crystal  space group  theory  softest optical mode frequency at q = 0 (negative if unstable) [cm-1]
Sr2SnS3Se  Ama2  r2SCAN meta-GGA  26.03